First-principles data

A15 Ti3Ir (space group Pm-3n), W substituting for Ti, 1 in 24 by r2SCAN meta-GGA -> D(E) averaged from about 0.4 eV below to about 0.4 eV above EF 1.161 states/eV per atom
ordered Sn0.5Ge0.5 (space group P63/mmc, no. 194) by HSE06 hybrid DFT -> D(E) averaged from about 0.4 eV below to about 0.4 eV above EF 0.023 states/eV per atom
Co3Ir2PtTi2 (space group C2/m, no. 12) by r2SCAN meta-GGA -> D(E) averaged from about 0.4 eV below to about 0.4 eV above EF 0.860 states/eV per atom, G_VRH 158.7 GPa, VRH-averaged elastic modulus E 397.5 GPa, mixing enthalpy with respect to R-3m Ti2Co3Ir3 and R-3m Ti2Co3Pt3 24.36 meV per atom, Poisson's ratio (Hill) 0.252, longitudinal acoustic velocity (polycrystalline average) 5.939 km/s
tetracobalt nitride (space group Pm-3m, no. 221), C-for-N substitution (C_N), on 1 of 8 sublattice sites by rMS-RPBEl -> D(E) averaged from about 0.4 eV below to about 0.4 eV above EF 0.919 states/eV per atom, spin polarisation near the Fermi level -69.92 %, M_tot per cell 51.23 Bohr magnetons, maximum local spin moment 2.054 Bohr magnetons
MnSbTe (space group P21/c) by r2SCAN meta-GGA -> D(E) averaged from about 0.4 eV below to about 0.4 eV above EF 0.594 states/eV per atom, spin polarisation near the Fermi level -19.88 %, maximum local spin moment 2.456 Bohr magnetons
La6SbTe3S2 (space group C2/m) by DFT (PBEsol) -> D(E) averaged from about 0.4 eV below to about 0.4 eV above EF 0.539 states/eV per atom
AgAlAu4Zn2 (space group R-3m, no. 166), neutral Al antisite on the Ag site (Al_Ag), calculated in a cell of 32 atoms by BEEF-vdW -> D(E) averaged from about 0.4 eV below to about 0.4 eV above EF 0.259 states/eV per atom
Hf3Ni2Si2Ge2 (space group Cm) by DFT (PBEsol) -> D(E) averaged from about 0.4 eV below to about 0.4 eV above EF 0.382 states/eV per atom, mixing enthalpy with respect to C2/m Hf3Ni2Si4 and C2/m Hf3Ni2Ge4 9.359 meV per atom
B4NbTi2 (space group Immm, no. 71), neutral Ti vacancy (V_Ti), calculated in a cell of 35 atoms by DFT (PBEsol) -> D(E) averaged from about 0.4 eV below to about 0.4 eV above EF 0.370 states/eV per atom
Hf4NbC5 (space group C2/m) by OFR2 -> D(E) averaged from about 0.4 eV below to about 0.4 eV above EF 0.210 states/eV per atom
Al6N4PSb (space group Cm, no. 8), neutral Al vacancy (V_Al) (site 2 of 6), calculated in a cell of 24 atoms by HSE12s+SOC -> D(E) averaged from about 0.4 eV below to about 0.4 eV above EF 0.178 states/eV per atom
CMoN4Nb4 (space group P3m1, no. 156), neutral C vacancy (V_C), calculated in a cell of 40 atoms by optB88-vdW -> D(E) averaged from about 0.4 eV below to about 0.4 eV above EF 0.301 states/eV per atom